Formula; Symmetry; Theory; Remark; Magnetic moment per atom [μ_B/atom]
InRhSb2; No. 14; r²SCAN+rVV10; -; 0.00
MnZnO2; No. 122; r²SCAN; -; 0.00
MoNbC2; No. 166; r²SCAN; -; 0.00
Al8Fe7; No. 20; r²SCAN; -; 1.07
Hf2Cu2O5; No. 15; r²SCAN; -; 0.00
Pb5NiHo; No. 143; r²SCAN; 4f moments left out; 0.00
AlMnMoTi; No. 216; r²SCAN; -; 0.55
Al6Ga2Co; No. 189; r²SCAN; -; 0.00
BeHgSe2; No. 92; r²SCAN+rVV10; -; 0.00
Sn5Fe3La2; No. 47; r²SCAN; the magnetic order is undecided; 0.76
Sc2MgS4; No. 12; r²SCAN; -; 0.00
Cu2NiS2; P-421m; r²SCAN; -; 0.00